At the ωB97X-D3(BJ) level, the homogeneous gas reaction B(CH$_{3}$)$_{3}$ + SiCl$_{2}$ → CH$_{3}$B(CH$_{3}$)SiCl$_{2}$CH$_{3}$ (bond insertion) shows a Hirshfeld charge on the B in the product of 0.10 e and a Hirshfeld charge on the Si in the product of 0.30 e.